[r2SCAN on HSE06 geometries] HfO2 (hafnium oxide) (No. 29), Sr_Hf-Sr_Hf, charge -1, spin 1/2, about C1 symmetry, nucleus: Hf with 7 O at 2.02 to 2.29 Å, 3.99 Å from the atom with the most spin (remark: the electron may be partly the host's own; the isotropic part lacks core polarization): Hf-177 isotropic HFCC = 25.7 MHz, axial part (A∥ − A_iso)/2 of the ¹⁷⁷Hf hyperfine tensor = 6.26 MHz